{"compound": "ZnSiN2", "space_group": "P3m1", "method": "DFT (PBE)", "theoretical band-gap energy [eV]": 0.61}
{"compound": "ordered SnS1.5Se0.5", "space_group": "Pmc21", "system": "2D slab, 2 layers", "method": "revTPSS", "remark": "doubtful", "E_vac − E_CBM [eV]": 5.54}
{"compound": "ordered PtSe1.5S0.5", "system": "2D slab", "method": "DFT (PBE)", "ionization potential [eV]": 5.86}
{"compound": "palladium monosilicide", "space_group": "P4/nmm", "system": "(001) surface, 15.1 Å film", "method": "DFT (PBE)", "surface energy [J m⁻²]": 0.91}
{"compound": "MgZnO2", "space_group": "R-3m", "system": "Ga substituting for Zn, 1 in 7", "method": "DFT (PBEsol)", "lattice constant a [angstrom]": 3.026, "c lattice constant [angstrom]": 14.70, "average nearest-neighbor distance at the 6-coordinate dopant site [angstrom]": 2.082, "volumetric strain based on volume per atom [%]": 1.882}
{"compound": "indium aluminum antimonide (InAl5Sb6)", "space_group": "P2", "system": "Hg at the Al position (HgAl) (site 3 of 3), 1 in 10", "method": "MACE-MPA-0 (machine-learned potential)", "energy of substitution [eV]": 0.63}
{"compound": "La-Y compound LaY2", "space_group": "P-6m2", "system": "Ca at the Y position (CaY) (next to 12 Y), 25% Ca", "method": "DFT (PBEsol)", "density of states within about 0.4 eV of the Fermi energy [states/eV per atom]": 1.676}
{"compound": "BaCaSi4", "space_group": "C2221", "system": "(110) surface, 6.5 Å film", "method": "DFT (PBEsol)", "remark": "doubtful", "density of states within about 0.2 eV of the Fermi energy [states/eV per atom]": 0.402}
{"compound": "thorium bismuth selenide (ThBiSe)", "space_group": "P4/nmm", "system": "Y at the Th position (YTh), 1 in 8", "method": "r2SCAN meta-GGA", "lattice constant a [angstrom]": 4.367, "c lattice constant [angstrom]": 8.862, "average nearest-neighbor distance at the 9-coordinate dopant site [angstrom]": 3.234, "volumetric strain based on volume per atom [%]": -0.554}
{"compound": "ordered MoS0.5Se1.5", "space_group": "P21/m", "system": "2D slab, 2 layers", "method": "vdW-DF", "ionization potential [eV]": 5.54}
{"compound": "ordered AlSe0.5S0.5", "space_group": "R3m", "system": "neutral Al vacancy (VAl) (next to 1 Al and 3 Se), 28-atom cell", "method": "DFT-LDA", "remark": "doubtful", "total spin moment per cell [μ_B]": 0.000, "highest spin moment of any atom [μ_B]": 0.000}
{"compound": "hcp elemental silver", "system": "(0001) surface, 4.7 Å film", "method": "SCC-DFTB (tight binding)", "surface energy [J m⁻²]": 1.02, "experimental value": "Ag (Fm-3m): mean surface energy = 1.14 J/m²"}